Simulation summary

r²SCAN run on ZnAl4 (R-3m) finished: bulk elastic modulus = 92 GPa
r²SCAN run on Cu5Sn4 (C2/m) finished: bulk elastic modulus = 95 GPa
r2SCAN+rVV10 run on Sr3Cl2F4 (I4/mmm) finished: bulk elastic modulus = 63 GPa
r2SCAN+rVV10 run on ordered YTe0.5Se0.5 (R-3m) finished: bulk elastic modulus = 75 GPa
r²SCAN run on NiAg71Al8 (Pm) finished: bulk elastic modulus = 106 GPa
r2SCAN+D4 run on YGeTe (P-3m1) finished: bulk elastic modulus = 30 GPa
r²SCAN run on RbNaTiGeO5 (Aem2) finished: bulk elastic modulus = 61 GPa
r2SCAN+U run on SrLa2Co2O6 (C2/m) finished: bulk elastic modulus = 103 GPa
r²SCAN run on Ni5GaAs (P4/mmm) finished: bulk elastic modulus = 190 GPa
r2SCAN+rVV10 run on InCrNbO7 (P-3) finished: bulk elastic modulus = 60 GPa
GGA-PBEsol run on MgPt4Sn (I4/mmm) finished: bulk elastic modulus = 86 GPa
r²SCAN run on Ca2HfO4 (Pbca) finished: bulk elastic modulus = 137 GPa
r²SCAN run on K2ZnZrS4 (Cm) finished: bulk elastic modulus = 45 GPa
r²SCAN run on Sr4PdSe3 (R-3m) finished: bulk elastic modulus = 43 GPa
r2SCAN+rVV10 run on NiTh2N3 (Immm) finished: bulk elastic modulus = 210 GPa
GGA-PBEsol run on BaSrGeO4 (P212121) finished: bulk elastic modulus = 76 GPa
r²SCAN run on ZnAl2O4 spinel (Fd-3m) finished: bulk elastic modulus = 206 GPa [experimental value: bulk modulus 201.7 GPa]
r2SCAN+rVV10 run on MgGe3Se6 (R3) finished: bulk elastic modulus = 34 GPa
r²SCAN run on Sr8Ca8Y7Ru8O45(BO3) (P1) finished: bulk elastic modulus = 137 GPa
r2SCAN+rVV10 run on CsPt2Al2 (R-3m) finished: bulk elastic modulus = 43 GPa
r²SCAN run on TiO2 (P21/m) finished: bulk elastic modulus = 63 GPa [experimental value: TiO2 (phase not stated): bulk modulus 203 GPa (adiabatic, with K' = 4.9, shock compression)]
r²SCAN run on CoPt3Cu2 (P4/mmm) finished: bulk elastic modulus = 215 GPa
r²SCAN run on CoNi3Pt2 (P-1) finished: bulk elastic modulus = 213 GPa
r²SCAN run on YRh3O6 (C2/m) finished: bulk elastic modulus = 145 GPa
r²SCAN run on Y2Sc3RuSn2 (P4/mmm) finished: bulk elastic modulus = 76 GPa
GGA-PBEsol run on ordered Ba0.5Sr0.5MgTaN3 (Pmmn) finished: bulk elastic modulus = 134 GPa
GGA-PBEsol run on RbGaTe2 (I-42d) finished: bulk elastic modulus = 19 GPa
r²SCAN run on Mg10AlSi8AsP20 (I-4) finished: bulk elastic modulus = 76 GPa
r²SCAN run on ScTa40Sb8Se8 (P4/mmm) finished: bulk elastic modulus = 77 GPa
r²SCAN run on KTiON (Pbca) finished: bulk elastic modulus = 59 GPa
r²SCAN run on Ba10V6O25 (P-6) finished: bulk elastic modulus = 56 GPa
r²SCAN run on A15 Nb3Ir finished: bulk elastic modulus = 234 GPa